Compound, System, Functional, Remark, Transition level above valence band of amorphous InGaZnO4 (+2/0) [eV], Transition level above valence band of amorphous InGaZnO4 (0/-1) [eV]
"missing O atom with N added, near the boundary of amorphous SiO2 on amorphous InGaZnO4", distance from interface 1 into the amorphous SiO2: 5.6 Å, TASK, one site in one model; the same calculation in HSE06 missed its lab check, 0.30, 1.96